Simulation summary

compound, space group, method, remark, result
CdZn3O4, Cm, PBEsol, doubtful: the gap is so narrow that the bands may be inverted, directional harmonic mean hole mass ⟨1/mh*⟩⁻¹ 0.193 mₑ
Zr2As2S, P-3m1, r²SCAN+rVV10, -, V/N 23.3 Å^3/atom